DFT results

PBEsol predicts that YScSe2 (space group R3m) has an in-plane ρ<sub>0</sub> × λ (⊥ c) of 39.22 10⁻¹⁶ Ω m², a (ρλ)_c of 57.18 10⁻¹⁶ Ω m², a Poisson's ratio (Voigt–Reuss–Hill average) of 0.260, a longitudinal wave speed c<sub>L</sub> in a polycrystal of 5.230 km/s, a shear sound speed (polycrystalline) of 2.979 km/s and a Debye characteristic temperature from elastic data of 354.8 K.
PBEsol gives MoPt3 (space group P4/mmm) an in-plane ρ<sub>0</sub> × λ (⊥ c) of 5.326 10⁻¹⁶ Ω m² and a (ρλ)_c of 11.65 10⁻¹⁶ Ω m².
PBEsol gives intermetallic ScCu<sub>5</sub> (space group P6/mmm) an in-plane ρ<sub>0</sub> × λ (⊥ c) of 13.68 10⁻¹⁶ Ω m², a (ρλ)_c of 6.104 10⁻¹⁶ Ω m², a Poisson's ratio (Voigt–Reuss–Hill average) of 0.321, a longitudinal wave speed c<sub>L</sub> in a polycrystal of 5.314 km/s, a shear sound speed (polycrystalline) of 2.727 km/s and a Debye characteristic temperature from elastic data of 382.1 K.
PBEsol gives RhNiSi2 (space group P4mm) an in-plane ρ<sub>0</sub> × λ (⊥ c) of 14.09 10⁻¹⁶ Ω m² and a (ρλ)_c of 11.97 10⁻¹⁶ Ω m².
r²SCAN gives ZrRuSi2 (space group R-3m) an in-plane ρ<sub>0</sub> × λ (⊥ c) of 13.95 10⁻¹⁶ Ω m² and a (ρλ)_c of 19.28 10⁻¹⁶ Ω m².
PBEsol predicts that intermetallic ZrIr<sub>2</sub>Ga (space group I4/mmm) (in the TiIr<sub>2</sub>Ga lattice) has an in-plane ρ<sub>0</sub> × λ (⊥ c) of 59.80 10⁻¹⁶ Ω m² and a (ρλ)_c of 5.317 10⁻¹⁶ Ω m².
LDA gives intermetallic WCu (space group P4/mmm) an in-plane ρ<sub>0</sub> × λ (⊥ c) of 4.935 10⁻¹⁶ Ω m² and a (ρλ)_c of 9.884 10⁻¹⁶ Ω m².
r²SCAN gives molybdenum mononitride (space group R3m) (in the TiN lattice) an in-plane ρ<sub>0</sub> × λ (⊥ c) of 5.978 10⁻¹⁶ Ω m² and a (ρλ)_c of 21.70 10⁻¹⁶ Ω m².
PBEsol gives MgCoB (space group P4/nmm) an in-plane ρ<sub>0</sub> × λ (⊥ c) of 16.52 10⁻¹⁶ Ω m², a (ρλ)_c of 27.78 10⁻¹⁶ Ω m², a Poisson's ratio (Voigt–Reuss–Hill average) of 0.201, a longitudinal wave speed c<sub>L</sub> in a polycrystal of 6.871 km/s, a shear sound speed (polycrystalline) of 4.202 km/s and a Debye characteristic temperature from elastic data of 613.3 K.
PBEsol predicts that PdAg (space group P-6m2) has an in-plane ρ<sub>0</sub> × λ (⊥ c) of 7.553 10⁻¹⁶ Ω m² and a (ρλ)_c of 12.75 10⁻¹⁶ Ω m².
PBEsol gives Ta3TiN2 (space group P3m1) an in-plane ρ<sub>0</sub> × λ (⊥ c) of 11.99 10⁻¹⁶ Ω m², a (ρλ)_c of 9.046 10⁻¹⁶ Ω m², a Poisson's ratio (Voigt–Reuss–Hill average) of 0.296, a longitudinal wave speed c<sub>L</sub> in a polycrystal of 5.696 km/s, a shear sound speed (polycrystalline) of 3.066 km/s and a Debye characteristic temperature from elastic data of 434.5 K.
r²SCAN predicts that intermetallic TaRh<sub>2</sub>Cu (space group P4/mmm) has an in-plane ρ<sub>0</sub> × λ (⊥ c) of 29.20 10⁻¹⁶ Ω m² and a (ρλ)_c of 35.60 10⁻¹⁶ Ω m².